DFT results

Formula; Case; Theory; Remark; Slab energy in excess of the bulk crystal divided by the total area of both surfaces [J/m²]; Energy with respect to the bulk monoclinic (P21/c) phase [meV per cation]; Vacuum-level difference ΔE_vac between the two sides (absolute value) [eV]
isolated HfO2(111) slab of 2 cation planes built from the cubic P-43m phase; clean slab; LDA on r2SCAN+rVV10 geometries; "not checked against measurements; the film left that phase as it relaxed, and what it became depends on the search"; 1.361; 1070.5; 0.00